First-principles data

HSE06 run on wurtzite GaN in P63mc, Ru on Ga's site, charge 0, spin 1/2, about Cs symmetry, nucleus: Ga with 4 N at 1.94 to 1.96 Å, 3.11 Å from the atom with the most spin, mean of 2 alike (remark: the isotropic part lacks core polarization) finished: principal ⁶⁹Ga hyperfine value (smallest in size) = -9.48 MHz, principal ⁶⁹Ga hyperfine value (middle in size) = -12.4 MHz, principal ⁶⁹Ga hyperfine value (largest in size) = -13.6 MHz
HSE06 run on zinc-blende gallium(III) arsenide in F-43m, Ga–Ga complex (Ga_As–Ga_As), charge +1, spin 1/2, about Cs symmetry, nucleus: Ga with 4 As at 2.44 to 2.45 Å, 5.72 Å from the atom with the most spin, mean of 2 alike (remark: the ground state is unsure; the isotropic part lacks core polarization) finished: principal ⁶⁹Ga hyperfine value (smallest in size) = 17.4 MHz, principal ⁶⁹Ga hyperfine value (middle in size) = 18.2 MHz, principal ⁶⁹Ga hyperfine value (largest in size) = 39.5 MHz
HSE06 run on beta-gallia, Ca–Li complex (Ca_Ga–Li_Ga), charge 0, spin 1/2, on the Ga site with 4 O at a mean 1.84 Å and the Ga site with 6 O at a mean 2.00 Å, about C1 symmetry, nucleus: Ga with 4 O at 1.79 to 2.00 Å, 2.77 Å from the atom with the most spin (remark: the isotropic part lacks core polarization) finished: principal ⁶⁹Ga hyperfine value (smallest in size) = -24.4 MHz, principal ⁶⁹Ga hyperfine value (middle in size) = -27.4 MHz, principal ⁶⁹Ga hyperfine value (largest in size) = -30.1 MHz
HSE06 run on zinc-blende gallium(III) phosphide in F-43m, Au substitutional on Ga, charge +1, spin 3/2, about Td symmetry, nucleus: Ga with 4 P at 2.36 Å, 6.67 Å from the atom with the most spin, mean of 12 alike (remark: the ground state is unsure; the isotropic part lacks core polarization) finished: principal ⁶⁹Ga hyperfine value (smallest in size) = -3.52 MHz, principal ⁶⁹Ga hyperfine value (middle in size) = -3.71 MHz, principal ⁶⁹Ga hyperfine value (largest in size) = -3.93 MHz
HSE06 run on monoclinic indium gallium zinc oxide in P2/m, W substitutional on Ga, Ga and Zn ordered in rows, charge +2, spin 1/2, about Cs symmetry, nucleus: Ga with 4 O at 1.87 to 1.92 Å, 3.26 Å from the atom with the most spin (remark: sensitive to the k-mesh; the isotropic part lacks core polarization) finished: principal ⁶⁹Ga hyperfine value (smallest in size) = 169 MHz, principal ⁶⁹Ga hyperfine value (middle in size) = 169 MHz, principal ⁶⁹Ga hyperfine value (largest in size) = 182 MHz